Calculated properties

InAsS (P2₁/m) by r2SCAN+rVV10 => first-neighbor distance r(As–As) 2.51 Å, d_NN(In–S) 2.55 Å